DFT (PBEsol) predicts that Ga₃AsP₂ (#36) has a volume of 20.9 Å³ per atom.
PET-MAD-S 1.6 (machine-learned potential) predicts that Cs₂HgFBr₃ (#71) has a volume of 35.0 Å³ per atom.